First-principles data

According to DFT (PBEsol), the band of the symmetric C-H stretch of CH3 bonded to C (one mode per cell) at the reacting site before the step O-Ru(EtCp)* + N2H4 → O-Ru(NHNH2)* + EtCpH (earlier: Ru(EtCp)(dmpd) binds at O-H and loses dmpd as Hdmpd; dmpd = 2,4-dimethylpentadienyl) on α-cristobalite SiO2(101) with 4.9 single silanols per nm² (1.6 nm² cell) (remark: another conformer than in r2SCAN+rVV10) has an average bond length for the stretching mode of 1.103 Å.